{"formula": "m-WO3(001), clean surface", "case": "ligand transfer O* + CCl4 → O-CCl3* + Cl*, which hands Cl to a top W atom (originally bonded to 5 O), in-plane supercell area: 1.08 nm2", "xc": "r²SCAN+rVV10", "zero-point correction to the adsorption energy before reaction [eV]": 0.02, "ΔZPE of reaction (separated reactants → product) [eV]": 0.05}
{"formula": "bare β-Ga2O3(010)", "case": "ligand transfer O* + COF2 → O-COF* + F*, which hands F to a top Ga atom (originally bonded to 3 O), 1.37 nm² cell", "xc": "r²SCAN+rVV10", "remark": "the surface is metastable, as it has a lower form", "zero-point correction to the adsorption energy before reaction [eV]": 0.04, "ΔZPE of reaction (separated reactants → product) [eV]": 0.05}
{"formula": "adsorbate-free monoclinic HfO2(-111)", "case": "reaction Ti(OiPr)4 → Ti(OiPr)3* + OiPr* (dissociative adsorption), 1.31 nm² simulation cell", "xc": "r²SCAN+rVV10", "zero-point energy correction to the adsorption energy before reaction [eV]": 0.02, "ΔZPE of reaction (separated reactants → product) [eV]": 0.01}
{"formula": "β-Si3N4(0001) (Cl: 6.0 nm⁻², NH: 6.0 nm⁻²)", "case": "etch step (*N)2(*NH)SiCl + HCl(g) → (*N)(*NH)SiCl2 + *NH (HCl breaking the Si-N back bond (to *N)), lateral cell size: 1.50 nm²", "xc": "r²SCAN+rVV10", "ZPE correction to the reactant adsorption energy [eV]": 0.02}
{"formula": "Ge(100)-(2×1):Br with one Br on each dimer atom", "case": "etch step (*Ge)2(*GeBr)GeBr + Br(g) → Ge-Br-Ge, with the radical bridging the two atoms whose bond has parted (Br• breaking the Ge-Ge dimer bond), in-plane supercell area: 1.28 nm2", "xc": "r²SCAN+rVV10", "remark": "its electronic state is in doubt; without the halogen atom's spin-orbit coupling", "zero-point correction to the adsorption energy before reaction [eV]": 0.01}
{"formula": "otherwise H-saturated Si(001)(2×1) containing rebonded SB steps", "case": "reaction SiCl4(g) → SiCl3* + Cl* (dissociative adsorption) at two neighbouring rebonded atoms at a step's foot (bare Si and bare Si), 4.73 nm² simulation cell", "xc": "r²SCAN+rVV10", "zero-point energy correction to the adsorption energy before reaction [eV]": 0.01, "ΔZPE of reaction (separated reactants → product) [eV]": 0.03}
{"formula": "H-covered GaN(0001)", "case": "reaction Zn(C2H5)2(g) + H* → ZnC2H5* + C2H6(g) (exchange with a surface group; the molecule's C atom bonds to the surface group's H atom, and the rest of the molecule stays on the surface) at a surface Ga atom, H on three top atoms in four, 1.05 nm² cell", "xc": "r²SCAN+rVV10", "zero-point energy correction to the adsorption energy before reaction [eV]": 0.02, "ZPE correction to the reaction energy, separated reactants → separated products [eV]": 0.10}
{"formula": "fivefold site of GaF3(01-12)", "case": "ligand transfer F* + SiCl4 → Cl* + SiFCl3, which hands Cl to a top Ga atom (originally bonded to 5 F; already with 2 Cl in place of as many F), in-plane supercell area: 2.01 nm2", "xc": "r²SCAN+rVV10", "zero-point correction to the adsorption energy before reaction [eV]": 0.02}
{"formula": "α-AlF3(01-12) at the pentacoordinated surface site", "case": "ligand transfer F* + AlCl(CH3)2 → Cl* + AlF(CH3)2, which hands Cl to a top Al atom (originally bonded to 5 F), in-plane supercell area: 1.92 nm2", "xc": "r²SCAN+rVV10", "zero-point correction to the adsorption energy before reaction [eV]": 0.05}
{"formula": "hydroxylated ZnO (wurtzite) (0001), 5.6 bridging OH/nm^2", "case": "reaction O-H* + Zn(acac)2 → O-Zn(acac)* + Hacac (first ligand exchange), 1.08 nm² simulation cell", "xc": "r²SCAN+rVV10", "remark": "a bond of the adsorbed molecule has already changed; the polar slab has an unscreened field", "zero-point energy correction to the adsorption energy before reaction [eV]": 0.05}
{"formula": "fivefold site of ScF3(100)", "case": "ligand transfer F* + Al(CH3)3 → CH3* + AlF(CH3)2, which hands CH3 to a top Sc atom (originally bonded to 5 F), in-plane supercell area: 1.62 nm2", "xc": "r²SCAN+rVV10", "zero-point correction to the adsorption energy before reaction [eV]": 0.05, "ZPE correction to the reaction energy (separated reactants → separated products) [eV]": -0.02}
{"formula": "clean titanium (0001) surface", "case": "reaction H2 → H* + H* (dissociative adsorption), 1.19 nm² simulation cell", "xc": "r²SCAN+rVV10", "remark": "may bind too weakly, as it quenches the slab's magnetism in r2SCAN+rVV10; r2SCAN+rVV10's magnetism here may be an artefact", "zero-point energy correction to the adsorption energy before reaction [eV]": 0.07}